DFT results

## SnTiCd₂Cu₄Se₄Te₄ (#38)
HSE06 hybrid DFT results
remark: doubtful: it includes the strain energy of another functional's geometry
ΔE_mix vs. Fmm2 Cu₂CdSnSe₂Te₂ and Fmm2 Cu₂CdTiSe₂Te₂: 1.646 meV/atom